First-principles data

Calculations on ZnHg₅Se₅Te (space group P3) with PET-MAD-S 1.6 (machine-learned potential) yield a volume of 29.3 Å³ per atom.

Calculations on In₉LaCa₂ (space group I4/mmm) with GGA-PBEsol yield a volume of 25.3 Å³ per atom.